DFT results

Within harmonic transition-state theory on optB88-vdW//rev-vdW-DF2, the reaction Ir(EtCp)(cod)* → Ir(cyclo[C(CHCH3)CHCHCHCH])(cod)* + H* on Ir(111) (cod: 1,5-cyclooctadiene) (remark: the same calculation in rev-vdW-DF2 missed its lab check on barriers) is found to have a 200 °C forward rate constant, log10(k/s⁻¹) of 7.4, a 300 °C forward rate constant, log10(k/s⁻¹) of 8.3, a 400 °C forward rate constant, log10(k/s⁻¹) of 9.0, a log10 of the reverse rate constant in s⁻¹ at 300 °C, per site at unit coverages of -14.8 and a log10 of the reactive sticking probability at 300 °C of 0.0.

*IrH(CO)$_3$ + *H → *Ir(CO)$_3$ + *H$_2$ on the mixed Al/Ir-terminated IrAl(110) surface was studied in harmonic transition-state theory on RPBE//rev-vdW-DF2 (remark: only an estimate, as no saddle converged), where its log10(k$_f$/s⁻¹) at 200 °C, per site at unit coverages equals -0.3, its log10(k$_f$/s⁻¹) at 300 °C, per site at unit coverages equals 2.0, its log10(k$_f$/s⁻¹) at 400 °C, per site at unit coverages equals 3.5 and its log10 of the reverse rate constant in s⁻¹ at 300 °C, per site at unit coverages equals 4.3.

the reaction CH3CH2CH2CH* → CH3CH2CH2C* + H* on Ru(10-15) was studied in harmonic transition-state theory on optB88-vdW//rev-vdW-DF2 (remark: the same calculation in rev-vdW-DF2 missed its lab check on barriers), where its 200 °C forward rate constant, log10(k/s⁻¹) equals 12.0, its 300 °C forward rate constant, log10(k/s⁻¹) equals 12.2, its 400 °C forward rate constant, log10(k/s⁻¹) equals 12.4 and its log10 of the reverse rate constant in s⁻¹ at 300 °C, per site at unit coverages equals 5.8.

Within harmonic transition-state theory on optB88-vdW//rev-vdW-DF2, the reaction Rh(C2H4)2(acac)* → Rh(C2H4)(acac)* + C2H4* on Rh(211) (acac: acetylacetonate) (remark: the same calculation in rev-vdW-DF2 missed its lab check on barriers; DFT didn't follow the whole path) is found to have a 200 °C forward rate constant, log10(k/s⁻¹) of 10.8, a 300 °C forward rate constant, log10(k/s⁻¹) of 11.4, a 400 °C forward rate constant, log10(k/s⁻¹) of 11.7, a log10 of the reverse rate constant in s⁻¹ at 300 °C, per site at unit coverages of -2.4 and a log10 of the reactive sticking probability at 300 °C of 0.0.

Within harmonic transition-state theory on r2SCAN+rVV10//rev-vdW-DF2, the reaction Mo((CH3)3CN)2(N(CH3)2)2* → Mo((CH3)3CN)2(CH3NCH2)(N(CH3)2)* + H* on Mo(110) precovered with 4.6 H per nm² (1.75 nm² cell) (remark: the same calculation in rev-vdW-DF2 missed its lab check on clean surfaces' barriers; may be too fast, as any rise to the separated fragments isn't counted) is found to have a 200 °C forward rate constant, log10(k/s⁻¹) of 10.0, a 300 °C forward rate constant, log10(k/s⁻¹) of 10.6, a 400 °C forward rate constant, log10(k/s⁻¹) of 11.0 and a log10 of the reactive sticking probability at 300 °C, assuming no blocking by the layer of 0.0.

Within harmonic transition-state theory on optB88-vdW//rev-vdW-DF2, the reaction Sc(CH3)I2* + H* → ScI2* + CH4* on Al/Sc-terminated Al3Sc(111) (remark: the same calculation in rev-vdW-DF2 missed its lab check on barriers; the saddle is only one stage's, and another may be higher; DFT didn't follow the whole path) is found to have a log10(k$_f$/s⁻¹) at 200 °C, per site at unit coverages of 3.7, a log10(k$_f$/s⁻¹) at 300 °C, per site at unit coverages of 5.4, a log10(k$_f$/s⁻¹) at 400 °C, per site at unit coverages of 6.5 and a log10 of the reverse rate constant in s⁻¹ at 300 °C, per site at unit coverages of 6.2.

Within harmonic transition-state theory on optB88-vdW//rev-vdW-DF2, the elementary step cyclo[CCHCH$_2$CHCHCH]* → cyclo[CCHCHCHCHCH]* + H* on the Co(0001) surface (remark: the same calculation in rev-vdW-DF2 missed its lab check on barriers) is found to have a 200 °C forward rate constant, log10(k/s⁻¹) of 6.5, a 300 °C forward rate constant, log10(k/s⁻¹) of 7.7, a 400 °C forward rate constant, log10(k/s⁻¹) of 8.5 and a log10 of the reverse rate constant in s⁻¹ at 300 °C, per site at unit coverages of 2.7.

TaBr* + H* → Ta* + HBr* on the aluminum-terminated (110) surface of Al$_3$Ta was studied in harmonic transition-state theory on rev-vdW-DF2 (remark: this method missed its lab check on barriers; a lower minimum lies just before the saddle), where its log10(k$_f$/s⁻¹) at 200 °C, per site at unit coverages equals -8.3, its log10(k$_f$/s⁻¹) at 300 °C, per site at unit coverages equals -4.6 and its log10(k$_f$/s⁻¹) at 400 °C, per site at unit coverages equals -1.9.